First-principles data

Compound & System & Theory & Remark & Principal ¹¹⁹Sn hyperfine coupling constant of smallest magnitude [MHz] & A(¹¹⁹Sn) principal value (middle in magnitude) [MHz] & Principal ¹¹⁹Sn hyperfine coupling constant of largest magnitude [MHz] \\
\hline
tetragonal rutile SnO2 & indium-indium pair (In(Sn)–In(Sn)), charge -1, spin 1/2, about Cs symmetry, nucleus: Sn with 6 O at 2.05 to 2.08 Å, 4.76 Å from the atom with the most spin, mean of 2 alike & hybrid DFT (HSE06) & the isotropic part lacks core polarization & 13.5 & 16.4 & 16.4 \\
baddeleyite-type HfO2 & tantalum-tin pair (Ta(Hf)–Sn(Hf)), charge 0, spin 1/2, about C1 symmetry, nucleus: Sn with 7 O at 2.05 to 2.44 Å, part of the defect and with the most spin & hybrid DFT (HSE06) & this charge is never the stable one; the isotropic part lacks core polarization & -24114 & -24126 & -24300 \\